DFT results

HSE06 on r2SCAN+rVV10 geometries run on a free-standing (100) film of 6 cation layers cut from antipolar orthorhombic (Pbca) Hf0.5Zr0.5O2, indexed on a 10.0 × 5.2 × 5.1 Å cell, Hf and Zr in alternate planes, with 1 × (O replaced by 2 Cl) on each face per 27 Å² cell (remark: not checked against measurements; the bare film is only metastable) finished: ΔE_rxn per O exchanged for 2 Cl (clean-slab reference, HCl consumed, H₂O formed, negative if favored) = -1.327 eV, ionization energy shift with respect to the bare film (referenced to the bulk band edge, average of both faces) = 1.18 eV